compound, case, method, remark, Bader charge of the W atom (defect charge +6) [e], Bader charge of the W atom (defect charge +4) [e]
ζ-Nb2O5, W interstitial (W_i), DFT (r2SCAN), the guest may have taken a host atom's site, 3.23, 2.78